Simulation summary

ordered Mg0.8Hg0.2S in R3m; Pollmann-Büttner model on r2SCAN+rVV10, with the ions' screening; direct exciton binding energy including phonon screening: 0.0673 eV; direct exciton radius a_X (lattice polarisation included): 13.9 angstrom
ordered ZnTe0.5S0.5 in Cm; Pollmann-Büttner model on r2SCAN+rVV10, with the ions' screening; direct exciton binding energy including phonon screening: 0.0172 eV; direct exciton radius a_X (lattice polarisation included): 41.2 angstrom